Simulation summary

Compound	Space group	Case	Method	Remark	¹⁰³Rh isotropic hyperfine coupling constant A_iso [MHz]	Anisotropic ¹⁰³Rh hyperfine constant b (A∥ = a + 2b) [MHz]
rutile titanium(IV) oxide	P42/mnm	Rh(Ti) center, charge +2, spin 3/2, about C2 symmetry, nucleus: Rh with 6 O at 1.82 to 1.97 Å, part of the defect and with the most spin	hybrid DFT (HSE06)	transition-metal guests' couplings missed their lab check; the ground state is unsure; the orbital term is left out, and may be large	31.4	2.39